First-principles data

| formula | space group | system | theory | remark | formation energy [eV] |
|---|---|---|---|---|---|
| monoclinic Sn₄Zn | #15 | neutral tin monovacancy (VSn), 30-atom cell, Sn-rich | PET-OMAD-S (machine-learned potential) | - | 0.50 |
| InAl5N4P2 | Cm | neutral O interstitial, 36-atom cell, from the pure elements | SevenNet-l3i5 (machine-learned potential) | - | -3.15 |
| rhombohedral Fe₈VHf₃ | #160 | neutral hafnium monovacancy (v(Hf)) (next to 12 Fe, 1 Hf and 3 V), 36-atom cell, from the pure elements | DFT (PBEsol) | doubtful | 3.67 |
| In4GaAs5 | I-4 | neutral In vacancy, 40-atom cell, from the pure elements | DFT (r2SCAN) | - | 3.94 |